{"formula": "monoclinic (P21/c) HfO2 with Sc on 3.12% of the cation sites and Nb on 3.12% of the cation sites", "case": "stress-free, one quasi-random Hf30ScNbO64 cell", "xc": "r2SCAN+rVV10", "remark": "not checked against measurements", "tr(ε∞)/3": 4.64}
{"formula": "tetragonal (P42/nmc) Hf0.5Zr0.5O2 doped with 12.5 at.% Sn (cation basis)", "case": "unstressed, disorder represented by a single Hf14Zr14Sn4O64 quasirandom cell", "xc": "r2SCAN+rVV10", "remark": "not checked against measurements", "tr(ε∞)/3": 4.83}